When the 197Au Mössbauer spectrum of Ag4AuSn [Amm2] is calculated with r²SCAN, the Au quadrupole splitting is 0.30 mm/s, the Au-site Vzz is 2.44 ×10²¹ V/m² and the η of the EFG at Au is 0.97.

We ran r²SCAN on the 197Au Mössbauer spectrum of TiCuAu2 [Pmmn] and found that its Au quadrupole splitting is 0.68 mm/s, its Au-site Vzz is 6.42 ×10²¹ V/m² and its η of the EFG at Au is 0.10.